- Co-Ni-Ag compound Co5Ni3Ag2 [P3m1, trigonal], substitutional Rh on the Co site (site 5 of 5), 20% Rh: HSE06 (remark: doubtful: the cells may be in different spin or electronic states, so their differences needn't come from the stated change) electronic density of states near the Fermi level (within about 0.4 eV) 0.363 states/eV per atom, spin polarization ratio near the Fermi energy -32.45 %, total spin magnetic moment of the cell 11.61 μ_B, maximum local spin moment 2.257 μ_B
- Ti-Co-Pd compound Ti2Co2Pd [P4/mbm, tetragonal], (100) face, 10.1 Å film: HSE06 theoretical energy band gap 0.00 eV
- InGa3TeSe3 [P1, triclinic], substitutional Al on the Ga site (next to 1 Ga, 2 Se and 1 Te), 1 in 12: HSE06+D3(BJ) theoretical largest energy gap near the Fermi level 1.267 eV, theoretical electronic gap between occupied and empty levels 1.267 eV
- Ni3Ti-type TiPd3, substitutional Ru on the Ti site (site 1 of 2), 1 in 12: r2SCAN+rVV10 ΔE_sub 3.44 eV
- hafnium nickel silicide (HfNi2Si2) [I4/mmm, tetragonal], substitutional Pb on the Ni site, 25% Pb: PBEsol electronic density of states near the Fermi level (within about 0.4 eV) 0.362 states/eV per atom
- Zr-V-Ir compound Zr2V3Ir [P63/mmc, hexagonal], (10-10) face, 8.9 Å film: PBEsol theoretical energy band gap 0.00 eV
- strontium hafnium sulfide (Sr2HfS4) [Pbam, orthorhombic], (100) face, 18.2 Å film: r2SCAN IP 5.32 eV
- W3MoSe3Te5 [P3m1, trigonal], substitutional Pt on the W site (next to 6 Se), 1 in 9: HSE06 (remark: doubtful: a hybrid seldom loses a moment, so this one has probably kept a false state from its start) theoretical electronic gap between occupied and empty levels 0.000 eV, total spin magnetic moment of the cell 0.000 μ_B, maximum local spin moment 0.000 μ_B